First-principles data

[r2SCAN+rVV10] Ir(111), with a quarter layer of O in fcc hollows (2×2), surface Ir atom (bonded to 9 Ir, and to Si of the adsorbate; 1.2 Å below the adsorbate-free surface's top heavy atom) beside intact adsorbed SiH2, coverage 0.98 per nm² (remark: at best metastable, as a reacted form is lower; a bond of the surface opens): shortest bond length Ir-Ir = 2.70 Å, longest bond length Ir-Ir = 2.74 Å, bond length Ir-Si (to the adsorbate) = 2.35 Å
[r2SCAN meta-GGA] diamond cubic elemental silicon, pair made of interstitial nitrogen and a substitutional germanium dopant, charge +1, Cs symmetry, atom: the defect's N, with 3 Si as neighbours: single-atom (Einstein) wavenumber (stiffest axis, with all other atoms held) = 763 cm-1, single-atom (Einstein) wavenumber (middle axis, with all other atoms held) = 728 cm-1, single-atom (Einstein) wavenumber (softest axis, with all other atoms held) = 263 cm-1
[HSE06 hybrid DFT] m-hafnium(IV) oxide, mercury-on-hafnium substitution, most stable configuration of each charge state (remark: not checked against measurements): transition level above valence band (0/-1) = 1.38 eV, pressure coefficient of the transition level's height above the valence band (0/-1) = -7 meV/GPa, pressure coefficient of the transition level's depth below the conduction band (0/-1) = 7 meV/GPa
[rev-vdW-DF2] parallel-stacked WS2-on-MoS2 heterobilayer in the AbA CaC configuration, site letters run upward, anions uppercase, layers constrained to equal in-plane lattice constants, doped between two symmetric gate electrodes, Fermi statistics at 300 K, nuclei fixed (remark: not checked against measurements; rough if the carriers fill a light pocket): Fermi level minus the valence band maximum with 3×10¹³ holes per cm² = -69 meV, Fermi level minus the valence band maximum with 1×10¹³ holes per cm² = -9 meV, Fermi level minus the valence band maximum with 0.3×10¹³ holes per cm² = 31 meV, Fermi level minus the conduction band minimum with 0.3×10¹³ electrons per cm² = -38 meV, Fermi level minus the conduction band minimum with 1×10¹³ electrons per cm² = -9 meV, Fermi level minus the conduction band minimum with 3×10¹³ electrons per cm² = 8 meV
[r2SCAN on rescaled PBEsol geometries] cobalt metal [P6_3/mmc], free-standing 0.45 nm diameter [0001] nanowire, 6 atoms per unit cell (remark: not checked against measurements): excess energy over the bulk crystal (0 K) = 1.578 eV/atom, excess energy per nominal surface area (0 K) = 2.68 J/m²
[rev-vdW-DF2//r2SCAN+rVV10] methyl-terminated amorphous SiO2 with residual OH (2.8 Si-CH3 and 1.4 OH per nm²), a model of SiOCH, inhibitor layer of butylphosphonic acid (bound by BuPO3H2 + OH* → PC4H10O3* + H2O), lateral cell area: 1.45 nm² (remark: r2SCAN+rVV10 missed its lab check on layers' densities and losses; another form might fill its gaps; one patch of a glass that a learned potential made; the slab may have a lower form): reaction energy per added molecule (from 0 to 0.7 per nm²) = -0.48 eV, reaction energy per added molecule (from 0.7 to 1.4 per nm²) = 0.34 eV
[r2SCAN on r2SCAN+rVV10 geometries] clean (10-10) surface of ruthenium, surface Ru atom (bonded to 12 Ru; 3.0 Å below the surface's top heavy atom; one of 8 alike): Bader charge of Ru (ground state) = 0.02 e, Bader charge of Ru (with the core hole, counting its charge) = -0.28 e
[r2SCAN meta-GGA] one F atom replacing one O atom in a-In2O3, defect charge +1, fluoride anion with In–F bonds of 2.19 Å, 2.27 Å and 2.46 Å (remark: a learned potential made the glass): highest harmonic wavenumber of the defect's atoms, with the host held = 327 cm-1, Bader charge of that F = -0.81 e